We ran r2SCAN on Bi2InNbO7 (Imma) and found that its shear modulus is 70.9 GPa, its Young's modulus is 185 GPa, its Poisson ratio (ν) is 0.31, its density is 8.09 g/cc, its bulk modulus (K) is 157 GPa and its universal anisotropy index A^U is 0.23.

We ran r2SCAN on La8Ir5Cu (I-4) and found that its shear modulus is 16.8 GPa, its Young's modulus is 46.5 GPa, its Poisson ratio (ν) is 0.38, its density is 9.64 g/cc, its bulk modulus (K) is 65.4 GPa and its universal anisotropy index A^U is 1.3.

When Co3Mn3V2O16 (P1) is calculated with r²SCAN+U, the shear modulus is 80.5 GPa, the Young's modulus is 202 GPa, the Poisson ratio (ν) is 0.25, the density is 4.85 g/cc, the bulk modulus (K) is 135 GPa and the universal anisotropy index A^U is 0.19.

When Sr3EuRhO6 (R-3c) is calculated with r2SCAN, the shear modulus is 62.9 GPa, the Young's modulus is 159 GPa, the Poisson ratio (ν) is 0.27, the density is 6.42 g/cc, the bulk modulus (K) is 114 GPa and the universal anisotropy index A^U is 0.31.